At the PBEsol level, calcium titanium oxide (CaTi2O4) in Cmcm, no. 63 ((001) in-plane biaxial strain of +1%) shows a DOS within ~0.4 eV of EF of 0.429 states/eV per atom, a strain energy of 2.175 meV per atom and an average of the two in-plane principal stresses (tension taken as positive) of 3.433 GPa.